Computed values

* tetragonal HfSe4Zr (I-4m2), neutral hafnium monovacancy (V_Hf), 30-atom supercell, referenced to the pure elements: MACE-MPA-0 (machine-learned potential) E_form 5.29 eV
* rhombohedral Ge4Si3Sn (R3m), neutral germanium monovacancy (V_Ge) (site 2 of 4), 32-atom supercell, referenced to the pure elements: GGA-PBE (remark: doubtful: it includes the strain energy of another functional's geometry) E_form 2.57 eV
* AgCuPO4 (P21/c), neutral Ag-on-P antisite, 28-atom cell, from the pure elements: GGA-PBEsol (remark: doubtful: the cell isn't fully relaxed) E_form 8.80 eV
* Ga4SnSiO10 (Amm2), neutral O vacancy (site 4 of 6), 48-atom cell, from the pure elements: SevenNet-l3i5 (machine-learned potential) E_form 4.46 eV
* orthorhombic Si8Ti3Zr (C222), neutral silicon-on-titanium antisite (Si_Ti) (site 1 of 2), 24-atom supercell, referenced to the pure elements: SevenNet-l3i5 (machine-learned potential) E_form 3.17 eV
* BaSrTiO4 (I4mm), neutral Ba vacancy, 35-atom cell, from the pure elements: r²SCAN (remark: doubtful: it includes the strain energy of another functional's geometry) E_form 8.70 eV
* trigonal Se3TaTeW (P3m1), neutral tellurium monovacancy (V_Te), 24-atom supercell, referenced to the pure elements: PBE+D3(BJ) E_form 1.91 eV
* In6PtGe2O9 (Fm-3m), neutral Ge-on-In antisite, 36-atom cell, from the pure elements: optB88-vdW (remark: doubtful: it includes the strain energy of another functional's geometry) E_form 1.37 eV
* monoclinic As3Nb8P5 (Cm), neutral arsenic interstitial (As_i), 32-atom supercell, referenced to the pure elements: GGA-PBEsol E_form 3.96 eV
* Pt2SSe2Te (Cm), neutral Te vacancy, 36-atom cell, from the pure elements: GGA-PBE (remark: doubtful: it includes the strain energy of another functional's geometry) E_form 1.32 eV
* monoclinic MoSi4W (P2), neutral tungsten monovacancy (V_W) (site 2 of 3), 36-atom supercell, referenced to the pure elements: GGA-PBEsol (remark: doubtful: it includes the strain energy of another functional's geometry) E_form 2.58 eV
* SnSiO4 (Cmmm), neutral O vacancy (4-fold site), 24-atom cell, from the pure elements: LDA (remark: doubtful: it includes the strain energy of another functional's geometry) E_form 4.24 eV
* rhombohedral Al7Te10 (R32), neutral aluminum monovacancy (V_Al) (site 1 of 3), 34-atom supercell, Te-rich conditions: LDA (remark: doubtful: it includes the strain energy of another functional's geometry) E_form 1.18 eV
* GaS (R-3m), neutral S interstitial, 28-atom cell, S-rich: PET-MAD-S 1.6+D3(BJ) (machine-learned potential) E_form 2.00 eV
* In6Se5S (Cm), neutral Se vacancy (site 1 of 5), 36-atom cell, from the pure elements: PBE+D3(BJ) E_form 2.17 eV
* cubic LiMgPtSn (F-43m), neutral lithium monovacancy (V_Li), 32-atom supercell, referenced to the pure elements: MACE-MPA-0 (machine-learned potential) E_form 0.34 eV